AgInSeS (space group I212121)
functional: r2SCAN+D4
theoretical energy band gap: 0.62 eV

Na2AgP (space group Cmcm)
functional: PET-OMAD-S+D3(BJ) (machine-learned potential)
polycrystalline shear modulus in the Voigt-Reuss-Hill approximation: 22.54 GPa
modulus of elasticity (Hill average): 56.94 GPa
ν<sub>VRH</sub>: 0.263
aggregate compressional wave velocity V<sub>P</sub>: 4.242 km/s
shear sound speed (polycrystalline): 2.407 km/s
Debye temperature (elastic): 294.9 K

Lu<sub>5</sub>In (space group P4/mmm, tetragonal)
functional: SevenNet-0 (machine-learned potential)
stiffness matrix element C44: 6.61 GPa
ν<sub>VRH</sub>: 0.439
aggregate compressional wave velocity V<sub>P</sub>: 2.572 km/s
shear sound speed (polycrystalline): 0.848 km/s
Debye temperature (elastic): 94.34 K

Ta<sub>2</sub>Al<sub>3</sub>Pb (space group Fmmm, orthorhombic)
functional: r²SCAN
lowest zone-center optical phonon frequency (negative if imaginary): 18.40 cm⁻¹

MnCrAlB2 (space group C2/m)
functional: PBEsol
bulk modulus: 247 GPa

ordered CdS<sub>0.5</sub>Se<sub>0.25</sub>Te<sub>0.25</sub> (space group P4mm, tetragonal)
functional: LDA
lowest zone-center optical phonon frequency (negative if imaginary): 31.63 cm⁻¹

Ca<sub>3</sub>YLu<sub>2</sub>Ni<sub>6</sub> (space group Cmmm, orthorhombic)
functional: PET-OMat-S (machine-learned potential)
E<sub>f</sub>: -0.25 eV atom⁻¹

ScZr4Sn (space group Cmmm)
functional: HSE12s
density of electronic states g(E) within roughly 0.2 eV on either side of the Fermi level: 0.851 states/eV per atom